{"formula": "ordered YTa0.5Nb0.5Se4", "sg": "C2, no. 5", "xc": "LDA", "remark": "doubtful: it includes the strain energy of another functional's geometry", "energy of mixing from YNbSe4 and YTaSe4 in the C2/c structure [meV/atom]": -0.171}